DFT results

Zn₃SSeTe (112̄0) surface in P3m1, trigonal, 8.2 Å film
functional: PET-OMAD-S+D3(BJ) (machine-learned potential)
surface energy σ: 0.57 J/m^2

InGa₂Sb₃ (100) surface in I4̄m2, tetragonal, 6.6 Å film
functional: r²SCAN
surface energy σ: 0.54 J/m^2

In2GaPAs2 in Cm, (010) surface, 6.2 Å film
functional: WC
remark: doubtful: it includes the strain energy of another functional's geometry
surface energy σ: 0.69 J/m^2

PtAu (112̄0) surface in R3̄m, rhombohedral, 4.2 Å film
functional: SevenNet-0 (machine-learned potential)
surface energy σ: 1.52 J/m^2

PVO₄ (100) surface in I4̄, tetragonal, 7.9 Å film
functional: GGA-PBE
surface energy σ: 0.65 J/m^2

thortveitite-type cadmium pyroarsenate (110) surface, 5.5 Å film
functional: GGA-PBEsol
surface energy σ: 0.57 J/m^2

TiW₂ (001) surface in Fmmm, orthorhombic, 13.3 Å film
functional: EAM (force field)
surface energy σ: 2.82 J/m^2

CaBi₂ (010) surface in Cmcm, orthorhombic, 8.4 Å film
functional: GGA-PBE
remark: doubtful: it includes the strain energy of another functional's geometry
surface energy σ: 0.53 J/m^2

CaZrNP (112̄0) surface in R3m, rhombohedral, 7.1 Å film
functional: PET-OMat-S (machine-learned potential)
surface energy σ: 0.87 J/m^2

Ti₂CN (112̄0) surface in R3̄m, rhombohedral, 4.5 Å film
functional: DFT-LDA
remark: doubtful: it includes the strain energy of another functional's geometry
surface energy σ: 3.98 J/m^2

zinc-blende cadmium sulfide (110) surface, 18.5 Å film
functional: CHGNet 0.3.0 (machine-learned potential)
surface energy σ: 0.23 J/m^2

K₂PtH₄ (100) surface in I4/mmm, tetragonal, 11.3 Å film
functional: GGA-PBE
remark: doubtful: it includes the strain energy of another functional's geometry
surface energy σ: 0.27 J/m^2